Calculated properties

Task: estimate the rev-vdW-DF2 result for atomic C on N-precovered Rh(111) (6.0 N/nm²) (lateral cell area: 1.01 nm²) (remark: the layer has a lower arrangement that the search missed).
Answer: closest C(ads)–Rh(surf) contact 1.83 Å